| crystal | space group | theory | result |
|---|---|---|---|
| Re3B4C | P63/mmc | DFT (r2SCAN) | ΔHf -0.2 eV atom⁻¹ |
| ScSI | Pmmn | r2SCAN+rVV10 | mh* along the heaviest direction 1.29 m_0; hole density-of-states effective mass 0.63 m_0; energy separation to the next band at the valence band maximum 0.34 eV; minimum energy spacing between the highest and second-highest valence bands near the band edge 0.27 eV; conduction-band effective mass ratio in the layer plane (heaviest to lightest direction) 3.8; lightest in-plane electron effective mass 0.97 m_0 |